the Mo((CH$_3$)$_3$CN)Cl$_2$/Mo(110) adsorption system was studied in r²SCAN+rVV10//rev-vdW-DF2 (remark: the same calculation in rev-vdW-DF2 missed its lab check; a bond is so stretched that an adsorbate may be little more than its pieces; some starts fell apart, so it may be short-lived), where its ΔE$_f$ (vs. Mo(s), CH$_4$(g), NH$_3$(g), HCl(g), H$_2$(g)) equals -1.43 eV.

The reaction Si3H8(g) + H* → Si2H5* + SiH4(g) (exchange with a surface group; the molecule's Si atom gives one of its own H atoms to the leaving group, and takes the surface's) at a surface Ge atom on H-terminated Ge(110) (in-plane supercell area 1.36 nm²) was studied in ωB97M-V//r²SCAN+rVV10 (remark: not checked against measurements), where its E$_{ads}$ of the unreacted molecule (negative = bound) equals -0.43 eV, its E(separated products) − E(separated reactants) equals -0.54 eV, its energy change from separated reactants to products still adsorbed on the surface equals -0.76 eV and its ΔE$_{des}$ of the gaseous product equals 0.23 eV.

the product complex of the gas-phase silylation WOF4 + SiH4 → WO(SiH3)F3 + HF (singlet) was studied in PBE0-D3(BJ)//ωB97X-D3(BJ) (remark: not checked against measurements), where its relative enthalpy at 298 K (vs. separated reactants) equals 94.6 kJ/mol.

the transition state of the gas-phase abstraction Ru(EtCp)(dmpd) + H → Ru(CH3C(CH2)CHC(CH2)CH2)(EtCp) + H2 (doublet path; dmpd: 2,4-dimethylpentadienyl) was studied in ωB97X-D3(BJ), where its unsigned imaginary frequency ν$_i$ equals 1490 cm⁻¹, its net Hirshfeld charge on the first reactant moiety equals 0.04 e and its N$_α$ − N$_β$ on the first reactant fragment equals 0.55.

Within PBEsol on r²SCAN+rVV10 geometries, an unsupported r-HfO$_2$(111) film (R3, 5 cation layers) (indexed on a 5.1 × 5.1 × 5.1 Å cell, with 1 × (OH⁻ added on the positive face and H⁺ added on the negative face) per 44 Å² cell, faces named by its polarization as cut) (remark: not checked against measurements) is found to have a ΔE$_{bulk}$ of the parent phase relative to the m-phase (P21/c) of 192.5 meV per cation.

the gas-phase dissociative ionization e⁻ + TiCl3(NEtMe) → TiCl3 + NEtMe⁺ (rearranged) + 2 e⁻ was studied in PBE0-D3(BJ)//ωB97X-D3(BJ) (remark: not checked against measurements), where its thermochemical reaction threshold ΔE(0 K) equals 8.28 eV.

Within r²SCAN on r²SCAN+rVV10 geometries, a surface Al atom (bonded to 6 Ru and 4 Al, and to Al of the adsorbate; 0.1 Å below the adsorbate-free surface's top heavy atom) beside intact adsorbed AlCl3 on clean RuAl(110) slab (coverage 1.00 × 10¹⁴ cm⁻²) (remark: at best metastable, as a reacted form is lower) is found to have an Al Bader charge (ground state) of 1.84 e and a Bader charge on core-ionised Al, counting the hole's positive charge of 0.22 e.

N occupying the oxygen site in a-InGaZnO$_4$ (relative to half a molecule each of N$_2$ and O$_2$, electron chemical potential at the CBM, O site with original nearest neighbours Ga at 1.83, 1.85 Å and Zn at 1.96 Å) was studied in r2SCAN (remark: a learned potential made the glass; not checked against measurements, and a related check on crystals missed; a single hole may be bound too weakly; one site in one model), where its E$_f$ (q = 0) equals 4.44 eV.

Within r²SCAN-D4/SMD//B3LYP-D4, the aqueous cleavage of the Sb-O bond of Sb(OH)2-OSb(OH)2 (a cluster model of the native oxide of a III-V compound of Sb) by F⁻ (extra explicit waters: 3, etchant: 1 M, mechanism: associative) (remark: this method missed its lab check; no saddle was found, so a constrained structure stands in for it; in ωB97M-V/SMD it lies below a neighboring minimum, so is no barrier from that side) is found to have a Gibbs free energy change at 25 °C on going from the separated reactants to transition state 4 (breaking of the Sb-O bond) of 41.4 kJ/mol.

Within LAK on r²SCAN geometries, an In atom (neighbours O at 2.14, 2.19, 2.20, 2.22, 2.31 and 2.34 Å; nearest metal In at 3.30 Å; 4.3 Å from the defect) at an O vacancy (charge +1; the missing O was bonded to 3 In and 1 Zn; nearest metals In at 1.9 Å, Zn at 2.2 Å, In at 2.3 Å, In at 2.4 Å and Ga at 3.3 Å) in amorphous 2:1:1 indium-gallium-zinc oxide (remark: a learned potential made the glass; this form is never the stable one in HSE06) is found to have a s-projected atomic spin population (PAW sphere) of 0.003 electrons, a p-projected spin density integrated over the atomic PAW sphere of 0.003 electrons and a d-orbital spin population in the atom's PAW sphere of 0.001 electrons.

Within r²SCAN+rVV10//rev-vdW-DF2, the decomposition of chemisorbed or physisorbed Ti(NH)F to surface-bound TiNF and H on N/Ti-terminated TiN(100) (remark: the same calculation in rev-vdW-DF2 missed its lab check; the barrier may be too low, as DFT didn't follow the whole path) is found to have an activation energy (E$_a$) relative to the adsorbed reactant state of 1.02 eV.

A C atom (in C5H10O2; bonded to 2 O and C, and to C of the surface) of reacted tBuCOOH (turned into C6H13O2 (with CH3 from the slab, on Si)) on amorphous SiO$_2$ with 4.1 Si-CH$_3$ groups/nm² (coverage 0.69 × 10¹⁴ cm⁻²) was studied in HSE06 ΔSCF on r²SCAN+rVV10 geometries (remark: its lab check passed, but had no case like this; one small patch, and a learned potential made the glass; other products may be lower), where its C 1s binding energy (referenced to the vacuum level of the adsorbate-free surface, calibrated to one measured line) equals 292.90 eV.

Within r2SCAN, wurtzite GaN with 8.33% Zn and 8.33% Ti on the cation sublattice ((0001) layer biaxially strained by -2%, one quasi-random Ga$_{40}$Zn$_4$Ti$_4$N$_{48}$ structure, one polar domain) (remark: not checked against measurements) is found to have a piezoelectric coefficient e$_{33}$ of 0.53 C/m², a piezoelectric coefficient e$_{31}$ of -0.59 C/m², a piezoelectric coefficient e$_{15}$ of -0.33 C/m² and a thin-film piezoelectric stress constant e31,f (clamped) of -0.74 C/m².

(Ca, Ta) co-doped anatase TiO$_2$ (1 Ca_Ti + 2 Ta_Ti in 16 f.u.) (space group P1, lowest-energy configuration sampled, fully relaxed at zero pressure, a ≤ b in the parent anatase frame, single domain, strain held fixed, 0 K) was studied in PBEsol (remark: the same calculation in r2SCAN+rVV10 missed its lab check; seems to include a switch that may be irreversible; the cell is polar, so this may be a frozen ferroelectric's response), where its b-axis large-signal dielectric constant κ for a ±1 MV/cm field swing equals 86.8, its induced dipole moment per unit volume along b at 1 MV/cm (dielectrically stiffer sense) equals 5.37 μC cm⁻², its stored energy density U under an electric field of 1 MV/cm in the less polarizable sense along b equals 2.64 J/cm³, its electric-field-induced polarisation under 1 MV/cm in the more polarisable sense of the b axis equals 9.82 μC cm⁻² and its dielectric energy density at 1 MV/cm applied in the more easily polarised sense of the b axis equals 2.92 J/cm³.

Within r²SCAN+rVV10, the band of the rock of CH3 bonded to Si (the 3rd highest in wavenumber of 3 such; 2 modes per cell) at the reacting site after the step N-H* + SiMe3Cl → N-SiMe2Cl* + CH4 on β-Si$_3$N$_4$(0001) with NH$_2$ and NH coverages of 6.0 and 6.0 nm⁻² (1.5 nm² per periodic cell) (remark: not checked against measurements; the product may have lower forms) is found to have an absolute IR intensity A per cell (E-field perpendicular to the surface) of 6.3 km/mol.

an O vacancy near the interface of amorphous Al2O3 on amorphous In3GaZn2O8 (6.7 Å into the amorphous In3GaZn2O8 from interface 2, total charge +2, reaction: H in the O vacancy + H on a nearby anion → the vacancy + H2) was studied in r²SCAN + harmonic transition-state theory (remark: one path at one site in one model; only H's modes are counted; no tunnelling; not checked against measurements), where its forward H/D kinetic isotope effect at 125 °C equals 2.9 and its forward H/D kinetic isotope effect at 400 °C equals 2.1.